{"compound": "10^20.25 cm⁻³ Al-doped 4H-SiC from growth at 2100 °C and anion share 1", "method": "r²SCAN", "log10 of the holes per cm³": 19.90, "acceptor level [eV]": 0.160, "log10 of the compensating charge per cm³": 15.87, "supersaturation [eV]": -0.324}
{"compound": "beryllium-doped GaSb containing 40 mol% AlSb, with a dopant concentration of 10^18.85 cm⁻³, after growth in 10^−3 bar of hydrogen at 650 °C and anion share 0.85 followed by annealing at 350 °C", "method": "r²SCAN", "log10 of the holes per cm³": 18.85, "log10 of the compensating charge per cm³": 13.96, "log10 of the solubility per cm³": 20.40, "supersaturation [eV]": -0.642}